{"compound": "TaPt", "space_group": "P4/nmm", "system": "(110) surface, 7.1 Å film", "method": "r2SCAN+D3(BJ)", "theoretical VBM–CBM gap [eV]": 0.00, "measured": "bulk TaPt (phase not stated): band gap = 0 eV (a metal, no gap)"}
{"compound": "Pb4S3Se", "space_group": "Cmmm", "system": "neutral Se-on-S antisite (site 2 of 2), 32-atom cell, from the pure elements", "method": "PET-OMat-S (machine-learned potential)", "ΔEf [eV]": -0.02}